GGA-PBEsol gives an ordered alloy formed by replacing 1 out of every 16 Mo atoms with Li in Mo (molybdenum) [Im-3m, no. 229] (Mo15Li cell in Pm-3m, no net charge, uniaxial-stress tension in [100], other stress components zero) a true tensile stress σ at ε = 1% of 3.41 GPa, a true tensile stress σ at ε = 2.5% of 8.13 GPa, a true tensile stress σ at ε = 5% of 14.9 GPa, a true tensile stress σ at ε = 7.5% of 20.3 GPa, a true tensile stress σ at ε = 10% of 24.2 GPa and a true tensile stress σ at ε = 12.5% of 26.1 GPa.